* a-HfLaON (27.1 at.% Hf, 8.1 at.% La, 61.5 at.% O and 3.2 at.% N): r2SCAN with HSE06's shift (remark: a learned potential made the glass) calculated Tauc gap 4.60 eV, n at 633 nm 2.106
* amorphous silicon aluminum phosphorus oxide (Al/(Si+Al+P) = 0.47, P/(Si+Al+P) = 0.05): r2SCAN with HSE06's shift (remark: a learned potential made the glass) calculated Tauc gap 6.31 eV, n at 633 nm 1.539
* amorphous aluminum titanium hafnium oxide (Ti/(Al+Ti+Hf) = 0.37, Hf/(Al+Ti+Hf) = 0.24): r2SCAN with HSE06's shift (remark: a learned potential made the glass) calculated Tauc gap 4.39 eV, n at 633 nm 2.054
* amorphous zinc hafnium oxide (Hf/(Zn+Hf) = 0.25): r²SCAN (remark: a learned potential made the glass) static dielectric constant ε0 15.3
* amorphous Al52Ti25Si23 oxide: r2SCAN+rVV10 (remark: a learned potential made the glass) mass density (ρ) 3.203 g cm⁻³, Young's modulus 118 GPa, ⟨CN_cation⟩ 4.73, mean nearest-neighbour bond distance 1.814 Å, formation energy per atom -3.16 eV per atom
* amorphous Ni-Al-B alloy (30 at.% Al and 16 at.% B, balance Ni): r²SCAN (remark: a learned potential made the glass) mass density (ρ) 6.371 g cm⁻³, mean coordination 11.9, mean nearest-neighbour bond distance 2.469 Å, formation energy per atom -0.365 eV per atom
* amorphous zinc gallium oxide (Ga/(Zn+Ga) = 0.25): r2SCAN+rVV10 (remark: a learned potential made the glass) mass density (ρ) 5.410 g cm⁻³, Young's modulus 93.1 GPa, ⟨CN_cation⟩ 4.22, mean nearest-neighbour bond distance 1.957 Å, formation energy per atom -1.67 eV per atom
* a-BAlON (29.2 at.% B, 14.4 at.% Al, 38.3 at.% O and 18 at.% N): r2SCAN with HSE06's shift (remark: a learned potential made the glass) calculated Tauc gap 5.24 eV, n at 633 nm 1.670